When the etch step *Y + *OH + HCl(g) + H2O(g) → *Y-Cl + H2O(g) + H2O(g) (HCl turning OH into H2O, with H2O as the proton's relay) on hydroxylated bixbyite Y2O3(111), with 3.1 bridging OH per nm² (1.94 nm² cell) is calculated with r²SCAN+rVV10, the yttrium-chlorine distance in the transition-state geometry, for the bond that forms is 3.30 Å, the O-H distance at the transition state (a bond that the reaction forms, shorter of two) is 1.30 Å, the O-H distance at the transition state (a bond that the reaction forms, longer of two) is 1.38 Å, the r(Cl-H) at the TS, bond broken is 1.43 Å, the r(O-H) at the TS, bond broken is 1.14 Å and the O–Y separation at the saddle point (shortest of 3 bonds broken in the reaction) is 2.40 Å.